According to r²SCAN, monoclinic K2H2P2O6·2H2O [P2_1/c] has an electrons per atom (filled shells, O 2p) of 5.0 and a band centre from the valence band top (filled shells, O 2p) of -3.00 eV.

At the r²SCAN level, tetragonal Ni2SnU2 [P4/mbm] shows an electrons per atom (filled shells, Sn 5s) of 1.2, a band centre from the Fermi level (filled shells, Sn 5s) of -7.80 eV, an electrons per atom (filled shells, Sn 5p) of 2.5 and a band centre from the Fermi level (filled shells, Sn 5p) of -2.86 eV.

At the r²SCAN level, monoclinic Al2Pd8Zn [C2/m] shows an electrons per atom (filled shells, Pd 4d) of 9.4, a band centre from the Fermi level (filled shells, Pd 4d) of -2.89 eV, an electrons per atom (filled shells, Zn 3d) of 10, a band centre from the Fermi level (filled shells, Zn 3d) of -7.10 eV, an electrons per atom (filled shells, Al 3p) of 2.0 and a band centre from the Fermi level (filled shells, Al 3p) of -4.06 eV.

At the r²SCAN+rVV10 level, monoclinic C8H7NS [P2_1] shows an electrons per atom (filled shells, S 3p) of 3.9 and a band centre from the valence band top (filled shells, S 3p) of -3.10 eV.

At the r²SCAN level, Sr4CdF10 [I4/m] shows an electrons per atom (filled shells, Cd 4d) of 10, a band centre from the valence band top (filled shells, Cd 4d) of -4.46 eV, an electrons per atom (filled shells, F 2p) of 5.8 and a band centre from the valence band top (filled shells, F 2p) of -0.98 eV.

At the r²SCAN level, orthorhombic FeNZr3 [Cmcm] shows an electrons per atom (filled shells, Zr 4d) of 2.9, a band centre from the Fermi level (filled shells, Zr 4d) of -2.02 eV, an electrons per atom (filled shells, Fe 3d) of 6.8, a band centre from the Fermi level (filled shells, Fe 3d) of -2.05 eV, an electrons per atom (filled shells, N 2p) of 4.1 and a band centre from the Fermi level (filled shells, N 2p) of -4.63 eV.

According to r²SCAN, tetragonal GaNi9Zn2 [P4/mmm] has an electrons per atom (filled shells, Ga 4p) of 2.6 and a band centre from the Fermi level (filled shells, Ga 4p) of -4.35 eV.

At the r²SCAN level, triclinic O2Rb2Sn [P-1] shows an electrons per atom (filled shells, O 2p) of 5.2 and a band centre from the valence band top (filled shells, O 2p) of -2.42 eV.

At the r²SCAN+U level, orthorhombic CdCuO8Pu2 [Cmmm] shows an electrons per atom (filled shells, Pu 5f) of 4.7, a band centre from the valence band top (filled shells, Pu 5f) of -1.95 eV, an electrons per atom (filled shells, O 2p) of 4.6 and a band centre from the valence band top (filled shells, O 2p) of -2.78 eV.

At the r²SCAN level, tetragonal CuHfInMg [P4mm] shows an electrons per atom (filled shells, Hf 5d) of 3.3, a band centre from the Fermi level (filled shells, Hf 5d) of -2.01 eV, an electrons per atom (filled shells, Cu 3d) of 9.7, a band centre from the Fermi level (filled shells, Cu 3d) of -3.44 eV, an electrons per atom (filled shells, In 5s) of 1.2 and a band centre from the Fermi level (filled shells, In 5s) of -5.93 eV.

At the r²SCAN+U+rVV10 level, monoclinic I4K2Mn [P2_1/m] shows an electrons per atom (filled shells, K 3p) of 6.0, a band centre from the valence band top (filled shells, K 3p) of -12.96 eV, an electrons per atom (filled shells, Mn 3d) of 5.3, a band centre from the valence band top (filled shells, Mn 3d) of -3.48 eV, an electrons per atom (filled shells, I 5p) of 5.6 and a band centre from the valence band top (filled shells, I 5p) of -1.28 eV.

At the r²SCAN+rVV10 level, monoclinic ordered InI0.75Br0.25 [P2/c] shows an electrons per atom (filled shells, In 5s) of 1.8, a band centre from the valence band top (filled shells, In 5s) of -3.46 eV, an electrons per atom (filled shells, In 5p) of 1.1, an electrons per atom (filled shells, I 5p) of 5.2, a band centre from the valence band top (filled shells, I 5p) of -2.69 eV and an electrons per atom (filled shells, Br 4p) of 5.3.

At the r²SCAN level, monoclinic O12Ru2ScSr6 [C2/m] shows an electrons per atom (filled shells, Sc 3d) of 1.3, a band centre from the Fermi level (filled shells, Sc 3d) of -4.13 eV, an electrons per atom (filled shells, Ru 4d) of 5.7, a band centre from the Fermi level (filled shells, Ru 4d) of -4.83 eV, an electrons per atom (filled shells, O 2p) of 5.1 and a band centre from the Fermi level (filled shells, O 2p) of -3.70 eV.

According to r²SCAN+rVV10, BaAc2Pu3Te6 [C2/m] has an electrons per atom (filled shells, Ba 5p) of 6.0, a band centre from the Fermi level (filled shells, Ba 5p) of -14.41 eV, an electrons per atom (filled shells, Ac 6d) of 2.2, an electrons per atom (filled shells, Ac 5f) of 0.4, a band centre from the Fermi level (filled shells, Ac 5f) of -3.48 eV and an electrons per atom (filled shells, Pu 6d) of 2.0.

According to r²SCAN+rVV10, triclinic C13H18N2O4 [P-1] has an electrons per atom (filled shells, C 2p) of 2.8, a band centre from the valence band top (filled shells, C 2p) of -4.77 eV, an electrons per atom (filled shells, H 1s) of 0.6, a band centre from the valence band top (filled shells, H 1s) of -6.08 eV, an electrons per atom (filled shells, O 2p) of 4.9 and a band centre from the valence band top (filled shells, O 2p) of -3.52 eV.

At the r²SCAN level, monoclinic NiS8Zr4 [C2/m] shows an electrons per atom (filled shells, Ni 3d) of 8.7, a band centre from the Fermi level (filled shells, Ni 3d) of -2.06 eV, an electrons per atom (filled shells, Zr 4d) of 2.7, an electrons per atom (filled shells, S 3p) of 4.6 and a band centre from the Fermi level (filled shells, S 3p) of -3.96 eV.

At the r²SCAN+U level, Ba2NdMoO6 [C2/m] shows an electrons per atom (filled shells, O 2p) of 5.0 and a band centre from the valence band top (filled shells, O 2p) of -3.27 eV.

According to r²SCAN, monoclinic BiF5Zn [C2/c] has an electrons per atom (filled shells, Bi 6s) of 1.9, a band centre from the valence band top (filled shells, Bi 6s) of -7.51 eV, an electrons per atom (filled shells, Bi 6p) of 0.9, a band centre from the valence band top (filled shells, Bi 6p) of -4.49 eV, an electrons per atom (filled shells, Zn 3d) of 9.9 and a band centre from the valence band top (filled shells, Zn 3d) of -3.44 eV.

According to r²SCAN+rVV10, BaPTe3 [P21/c] has an electrons per atom (filled shells, Te 5p) of 4.6 and a band centre from the valence band top (filled shells, Te 5p) of -1.72 eV.

At the r²SCAN level, tetragonal AgCaGa2Pt [P4/nmm] shows an electrons per atom (filled shells, Ga 4p) of 2.4 and a band centre from the Fermi level (filled shells, Ga 4p) of -3.02 eV.

According to r²SCAN+rVV10, monoclinic HRb2SbZn [P2_1/m] has an electrons per atom (filled shells, Rb 4p) of 6.0, a band centre from the valence band top (filled shells, Rb 4p) of -11.69 eV, an electrons per atom (filled shells, Zn 3d) of 10, a band centre from the valence band top (filled shells, Zn 3d) of -6.75 eV, an electrons per atom (filled shells, Sb 5s) of 1.8 and a band centre from the valence band top (filled shells, Sb 5s) of -7.98 eV.

According to r²SCAN, tetragonal MoZn3Zr4 [P4/mmm] has an electrons per atom (filled shells, Zr 4d) of 3.4, a band centre from the Fermi level (filled shells, Zr 4d) of -1.63 eV, an electrons per atom (filled shells, Mo 4d) of 5.5, a band centre from the Fermi level (filled shells, Mo 4d) of -1.51 eV, an electrons per atom (filled shells, Zn 3d) of 9.9 and a band centre from the Fermi level (filled shells, Zn 3d) of -7.17 eV.

At the r²SCAN+rVV10 level, Rb4As2Se5 [Cm] shows an electrons per atom (filled shells, Rb 4p) of 6.0, a band centre from the valence band top (filled shells, Rb 4p) of -10.63 eV, an electrons per atom (filled shells, As 4s) of 1.8, a band centre from the valence band top (filled shells, As 4s) of -10.42 eV, an electrons per atom (filled shells, As 4p) of 3.0 and an electrons per atom (filled shells, Se 4p) of 4.8.

According to r²SCAN+U+rVV10, orthorhombic F4Mn [Pnma] has an electrons per atom (filled shells, Mn 3d) of 4.6, a band centre from the valence band top (filled shells, Mn 3d) of -3.67 eV, an electrons per atom (filled shells, F 2p) of 5.5 and a band centre from the valence band top (filled shells, F 2p) of -2.51 eV.

At the r²SCAN level, orthorhombic Ag4Ca3In4 [Immm] shows an electrons per atom (filled shells, Ag 4d) of 9.8, a band centre from the Fermi level (filled shells, Ag 4d) of -5.27 eV, an electrons per atom (filled shells, In 5s) of 1.4, a band centre from the Fermi level (filled shells, In 5s) of -5.59 eV, an electrons per atom (filled shells, In 5p) of 2.7 and a band centre from the Fermi level (filled shells, In 5p) of -2.55 eV.

According to r²SCAN, monoclinic BiPbPd2 [Cm] has an electrons per atom (filled shells, Bi 6s) of 1.8, a band centre from the Fermi level (filled shells, Bi 6s) of -10.90 eV, an electrons per atom (filled shells, Bi 6p) of 3.0 and a band centre from the Fermi level (filled shells, Bi 6p) of -3.33 eV.

At the r²SCAN level, cubic CuLi2Sn [F-43m] shows an electrons per atom (filled shells, Cu 3d) of 9.8, a band centre from the Fermi level (filled shells, Cu 3d) of -3.00 eV, an electrons per atom (filled shells, Sn 5s) of 1.5, a band centre from the Fermi level (filled shells, Sn 5s) of -7.58 eV, an electrons per atom (filled shells, Sn 5p) of 3.8 and a band centre from the Fermi level (filled shells, Sn 5p) of -2.43 eV.

According to r²SCAN, hexagonal CoGaTh [P-62m] has an electrons per atom (filled shells, Th 6d) of 2.9, a band centre from the Fermi level (filled shells, Th 6d) of -2.44 eV, an electrons per atom (filled shells, Th 5f) of 0.6, a band centre from the Fermi level (filled shells, Th 5f) of -1.34 eV, an electrons per atom (filled shells, Co 3d) of 7.9 and a band centre from the Fermi level (filled shells, Co 3d) of -1.44 eV.

According to r²SCAN+rVV10, tetragonal Cl4Cs2Pd [P4/mmm] has an electrons per atom (filled shells, Cs 5p) of 6.0, a band centre from the valence band top (filled shells, Cs 5p) of -6.59 eV, an electrons per atom (filled shells, Pd 4d) of 8.8, a band centre from the valence band top (filled shells, Pd 4d) of -1.33 eV, an electrons per atom (filled shells, Cl 3p) of 5.6 and a band centre from the valence band top (filled shells, Cl 3p) of -2.03 eV.

At the r²SCAN level, orthorhombic MgSiSr [Pnma] shows an electrons per atom (filled shells, Si 3p) of 4.4 and a band centre from the valence band top (filled shells, Si 3p) of -1.79 eV.

According to r²SCAN+U, monoclinic MnNa4Ni3O8 [C2/m] has an electrons per atom (filled shells, Ni 3d) of 8.1, a band centre from the valence band top (filled shells, Ni 3d) of -3.34 eV, an electrons per atom (filled shells, Mn 3d) of 4.8, a band centre from the valence band top (filled shells, Mn 3d) of -4.44 eV, an electrons per atom (filled shells, O 2p) of 5.1 and a band centre from the valence band top (filled shells, O 2p) of -3.22 eV.

According to r²SCAN, tetragonal CrMnV [P4mm] has an electrons per atom (filled shells, V 3d) of 3.9, a band centre from the Fermi level (filled shells, V 3d) of -1.81 eV, an electrons per atom (filled shells, Cr 3d) of 5.1, a band centre from the Fermi level (filled shells, Cr 3d) of -2.23 eV, an electrons per atom (filled shells, Mn 3d) of 5.8 and a band centre from the Fermi level (filled shells, Mn 3d) of -2.60 eV.